First-principles data

Calculations on CuGe24MoP6Si32 in P1, no. 1 with DFT-r2SCAN yield a calculated band gap E_g of 0.21 eV.